First-principles data

We ran r2SCAN on SnAgSc (F-43m) and found that its E_f is -0.48 eV atom⁻¹.

When AgSiTeO6 (C2/c) is calculated with r2SCAN, the mean Ag spin moment together with the spin it induces in its surroundings is 1 Bohr magnetons.

When Ti2ScO5 (Cc) is calculated with r2SCAN+U, the B_0 is 187 GPa.

When Fr2N2Br (C2/m) is calculated with r2SCAN+rVV10, the N 2p orbital occupancy per atom is 3.4, the band center ε_2p − E_F of occupied N states is -7.41 eV, the Br 4p orbital occupancy per atom is 5.8 and the band center ε_4p − E_F of occupied Br states is -4.64 eV.

When GaNiSrGe2 (I-4m2) is calculated with r2SCAN, the E_f is -0.42 eV atom⁻¹.

We ran r2SCAN on Ga3Pd2Ba (Cmcm) and found that its Drude plasma frequency is 3.50 eV, its root mean square (RMS) electron velocity on the Fermi surface is 4.60 ×10⁵ m/s, its ρλ is 20.0 ×10⁻¹⁶ Ω m², its plasma frequency along the direction where it is lowest is 3.39 eV, its largest principal value of ω_p is 3.59 eV and its electrical resistivity times electron mean free path (ρ·λ) for transport along the best axis is 15.5 ×10⁻¹⁶ Ω m².

When AcKTe2 (R-3m) is calculated with r2SCAN shifted to the HSE06 gap with spin–orbit coupling, the static refractive index n(0) is 2.34, the high-frequency dielectric constant is 5.46, the RI at 589 nm is 2.56, the long-wavelength refractive-index anisotropy is 0.120, the refractive-index anisotropy at 589 nm is 0.188 and the direct optical absorption onset E_onset at 1 μm⁻¹ is 2.70 eV.

When Al7InN8 (Cm) is calculated with r2SCAN with spin–orbit coupling, the spin splitting ΔE_VB is 0.00 meV, the valence-band spin-splitting coefficient α is 0.08 eV Å and the conduction-band spin splitting is 0.00 meV.